Computed values

The (010) surface of Mn5FeCo6 [Cmmm] (17.9 Å film) was studied in HISS (remark: doubtful: it includes the strain energy of another functional's geometry), where its γ_surf equals 0.52 J m⁻².

Within DFT (r2SCAN), the (100) surface of SrMgPtGa2 [Imm2] (8.7 Å film) is found to have a γ_surf of 1.00 J m⁻².

Within SG4, a (10-10) slab of RuB [P63/mmc] (d_slab = 7.4 Å) (remark: doubtful: it includes the strain energy of another functional's geometry) is found to have a γ_surf of 2.56 J m⁻².

A (1 0 1) slab of Ta2Al [I4/mcm] (d_slab = 17.8 Å) was studied in EAM (force field), where its γ_surf equals 1.50 J m⁻².

Within r²SCAN+SOC, a (0 0 1) slab of ScGe [Pnma] (d_slab = 5.4 Å) is found to have a γ_surf of 1.65 J m⁻².

A (10-10) slab of Ba2MgF6 [P-3m1] (d_slab = 14.9 Å) was studied in SevenNet-0 (machine-learned potential), where its γ_surf equals 0.59 J m⁻².

A (11-20) slab of ordered SrMg0.5Zn0.5 [R3m] (d_slab = 9.5 Å) was studied in r²SCAN+SOC (remark: doubtful: it includes the strain energy of another functional's geometry), where its γ_surf equals 0.54 J m⁻².

Within r²SCAN+SOC, a (1 0 0) slab of Ir2Zn2B [P4/mbm] (d_slab = 11.3 Å) (remark: doubtful: it includes the strain energy of another functional's geometry) is found to have a γ_surf of 2.44 J m⁻².